Computed values

According to HSE06, La5B2N4O2 (P-1) has a density of states within about 0.4 eV of the Fermi level of 0.194 states/eV per atom.

According to PBEsol, Ga3AlP2Sb2 (P3m1) has a density of states within about 0.4 eV of the Fermi level of 0.081 states/eV per atom.

At the PBEsol level, hafnium on the calcium site (Hf_Ca) in CaMgSn6 (P4/mmm) (substitution level 1/4) shows a density of states within about 0.4 eV of the Fermi level of 0.465 states/eV per atom.

According to HSE06, La4Zn4SiGe3 (C2) has a density of states within about 0.4 eV of the Fermi level of 0.407 states/eV per atom.

According to LDA, silver on the aluminum site (Ag_Al) in AlB2 (P6/mmm) (substitution level 1/24) has a density of states within about 0.4 eV of the Fermi level of 0.129 states/eV per atom.

At the PBEsol level, SrScSb (P4/nmm) shows a density of states within about 0.4 eV of the Fermi level of 1.189 states/eV per atom.

At the r2SCAN level, a neutral magnesium-on-indium antisite (Mg_In) (8-fold site) in Mg2RhIn3 (Pmma) (cell size N_atoms = 24) shows a density of states within about 0.4 eV of the Fermi level of 0.357 states/eV per atom.

According to rev-vdW-DF2, a neutral sulfur vacancy defect (Va_S) (site 6 of 8) in TaWV2S8 (P3m1) (cell size N_atoms = 36) has a density of states within about 0.4 eV of the Fermi level of 0.484 states/eV per atom, a spin polarisation near the Fermi level of -3.54 %, a net spin moment of the cell of 3.215 μB and a largest spin moment on one atom of 0.703 μB.

At the HSE12 level, a neutral selenium vacancy defect (Vac_Se) (site 7 of 9) in Ti2Sn3SSe9 (P1) (cell size N_atoms = 30) shows a density of states within about 0.4 eV of the Fermi level of 0.102 states/eV per atom.

At the PBEsol level, Ge3Si3C4 (Imm2) (remark: doubtful: it relaxed to a cell whose proportions differ from the given one's by over 8%) shows a density of states within about 0.4 eV of the Fermi level of 0.151 states/eV per atom.

According to HSE06, a neutral lead vacancy defect (Vac_Pb) in YbCuPbSe3 (Cmcm) (cell size N_atoms = 36) (remark: doubtful) has a density of states within about 0.4 eV of the Fermi level of 0.597 states/eV per atom.

At the PBEsol level, Sr2SiGeS6 (Fm-3m) shows a density of states within about 0.4 eV of the Fermi level of 0.466 states/eV per atom, a shear modulus (Hill average) of 35.94 GPa, a Young's modulus (Hill average) of 92.01 GPa, a highest zone-centre vibration of the computed cell of 356.0 cm⁻¹, a Poisson's ratio (Hill average) of 0.280 and a longitudinal speed of sound in a polycrystal of 5.594 km/s.